Calculated properties

formula  system  theory  remark  total energy difference with respect to the wurtzite-phase film [meV per formula unit]
AlN, layered hexagonal, buckling suppressed by constraint, La dopant on 8.33% of cation sites  -2% biaxial strain relative to the wurtzite phase's (0001) plane, one Al44La4N48 SQS cell  HSE06 on r2SCAN+rVV10 geometries  not checked against measurements  543.3